DFT results

cubic diamond (C), substitutional aluminum impurity paired with a substitutional magnesium impurity (Al_C–Mg_C), charge +1, spin 1, about C3v symmetry, nucleus: C with 4 C at 1.53 to 1.54 Å, 2.39 Å from the atom with the most spin, mean of 6 alike by HSE → ¹³C hyperfine A-tensor eigenvalue closest to zero 8.80 MHz, middle principal component of the carbon-13 HFC tensor (ordered by magnitude) 8.92 MHz, ¹³C hyperfine tensor eigenvalue with the largest absolute value 15.9 MHz, part of the ¹³C hyperfine constant a_iso due to core-electron spin polarization -2.23 MHz
dissociation step *Co(PF₃)₂ → *Co(PF₃) + *PF₃ on the (110) facet of CoSi₂ terminated by both Co and Si by r²SCAN+rVV10//rev-vdW-DF2 (remark: the same calculation in rev-vdW-DF2 missed its lab check) → forward activation barrier from the adsorbed reactant 0.46 eV
amorphous Ga-Zn-O with Ga:Zn = 1:1, O atom (bonded to 2 Ga and 1 Zn at 1.83 to 1.93 Å), pristine structure from quench run 5 by LAK on r²SCAN geometries (remark: such values missed their lab check; a learned potential made the glass) → ¹⁷O quadrupolar coupling constant C_Q 5.17 MHz
α-AlF₃ (112̄0) surface, ligand transfer F* + BCl3 → Cl* + BFCl2, which hands Cl to a top Al atom (originally bonded to 5 F), 1.39 nm² surface cell by r²SCAN+rVV10 → difference in zero-point energy between the transition state and the adsorbed state (TS minus adsorbed) -0.02 eV, ZPE(TS) − ZPE(separated reactants) 0.02 eV, change in zero-point energy on adsorption, before reaction 0.05 eV, zero-point energy correction to the reaction energy, from separated reactants to separated products 0.01 eV
cubic Ir (Fm3̄m), cleavage through a sheet of Pd on Ir sites in the (111) plane, Pd coverage 3.91 atoms nm⁻² or 1 per 4 primitive 1×1 cells, no net cell charge, cleavage through a 2.22 Å interlayer gap by r²SCAN+rVV10 on r²SCAN geometries (remark: the same calculation in r2SCAN missed its lab check) → change in relaxed work of separation per Pd atom (bulk-to-surface segregation energy, negative if embrittling) -0.57 eV, relative change in relaxed cleavage energy compared with the pristine crystal -6.0 %
m-HfO₂, hafnium-site barium paired with oxygen-site nitrogen (Ba_Hf–N_O), charge-state-specific ground-state geometry by DD-r²SCAN (remark: not checked against measurements) → relaxation volume ΔV_rel of the -1 charge state, Fermi energy at the valence band edge 19.5 Å^3, defect relaxation volume in charge state -1 at EF = E_CBM 18.2 Å^3, strain derivative of the defect formation energy, dE_f/dε, for biaxial tension in the (001) plane, q = -1, EF at the VBM -342 meV/%, strain coefficient of the formation energy for uniaxial stress along [100], tension positive, charge state q = -1, EF = VBM -99 meV/%
cubic calcium fluoride (CaF₂) (Fm3̄m), fluorine-site vacancy paired with hydrogen in an interstitial position (V_F–Hᵢ), charge 0, Td symmetry, local vibrational mode: the only one, 3-fold degenerate by r²SCAN (remark: the H fills the vacancy) → fractional contribution of the defect's hydrogen atom to the kinetic energy of the mode 0.98
HfZrO4 (Pc), C on O's site next to Sc on Hf's site, polar orthorhombic phase, Hf and Zr in alternate (001) planes, charge 0, spin 1/2, on the O site with 2 Hf and 1 Zr at a mean 2.11 Å, about C1 symmetry, nucleus: O with 2 Zr at 2.12 to 2.25 Å, 1 Sc at 2.14 Å and 1 Hf at 2.21 Å, 2.75 Å from the atom with the most spin by r²SCAN on HSE06 geometries (remark: this charge is never the stable one; in a test radical the isotropic part was over 25% off the all-electron value) → a_iso(¹⁷O) -16.5 MHz, ¹⁷O dipolar hyperfine coupling T (A∥ = a_iso + 2T) -5.11 MHz
the reaction Al(N(CH3)2)2(CH3O)* → Al(N(CH3)2)(CH3O)* + N(CH3)2* on Al-terminated D023-ZrAl3(110) by optB88-vdW//rev-vdW-DF2 (remark: the same calculation in rev-vdW-DF2 missed its lab check) → forward activation barrier from the adsorbed reactant 0.83 eV, ETS − E(gas-phase reactant) -2.63 eV
4L MoS₂ (AbA-CaC-BcB-CbC), stacking sequence read from the bottom up, capital letters denote anions by rev-vdW-DF2 (remark: not checked against measurements; this method probably binds layers somewhat too strongly) → layer-layer binding energy per vdW interface 22.69 meV Å⁻²
elementary step HCOOH* → COOH* + H* on I-covered Mo(110) with 5.3 preadsorbed I atoms per nm², surface cell area 1.12 nm² by optB88-vdW//rev-vdW-DF2 (remark: not checked against measurements) → reaction energy for separately adsorbed reactants and products -0.51 eV
second transition state in the aqueous cleavage of the Si-Si bond of SiH(SiH3)F-SiH3 (a cluster model of silicon) by water (helped by H3PO4), 3 further explicit waters, etchant at 1 mol/L, associative path; at this point: Si-Si breaks by ωB97M-V/SMD//B3LYP-D4 → WBI of the Si–Si bond to the leaving group 0.14, charge of the central Si in Knizia's intrinsic atomic orbital scheme 1.22 e, leaving Si atom charge (IAO) -0.27 e
CuCl(110), reaction Cu(Me2amd)* → Cu vacancy + Cu(Me2amd)(g) (Me2amd = N,N'-dimethylacetamidinate) at a top Cu atom (originally bonded to 3 Cl), 1.60 nm² cell by HSE06-D3(BJ)//r²SCAN+rVV10 (remark: not checked against measurements; the whole slab distorted, so it may not be the real surface) → etch product desorption energy 3.66 eV
amorphous In-Zn-O with In:Zn = 1:3, In atom (bonded to 5 O; 3.36 Å from the defect) at an O vacancy (charge +2; the missing O was bonded to 2 In and 2 Zn; nearest metals Zn at 2.3 Å, Zn at 2.4 Å, In at 2.5 Å, In at 2.6 Å and Zn at 2.9 Å) by r²SCAN (remark: not checked against measurements; a learned potential made the glass; without the cell's charged background, about 0.2 eV higher per unit of positive charge; with the core hole its sign may differ) → In 1s binding energy shift in the initial-state approximation, relative to the In mean in the pristine film 0.03 eV, In 1s binding energy shift in the initial-state approximation, relative to the same atom without the defect 0.05 eV
the gas-phase dissociative electron attachment e⁻ + Hf(allyl)(NMe2)3 → Hf(allyl)(NMe2)2 + NMe2⁻ by r²SCAN-D4//ωB97X-D3(BJ) (remark: not checked against measurements) → thermochemical reaction threshold ΔE(0 K) 2.88 eV
individual Pt atom on the (110) surface of Rh by transition-state theory on PBEsol (remark: the same calculation in r2SCAN+rVV10 missed its lab check on barriers) → single-path hopping rate in the second most favorable direction at 25 °C 1e-16 s⁻¹, single-path hopping rate in the second most favorable direction at 100 °C 4.8e-11 s⁻¹, single-path hopping rate in the second most favorable direction at 250 °C 0.00014 s⁻¹, single-path hopping rate in the second most favorable direction at 400 °C 0.54 s⁻¹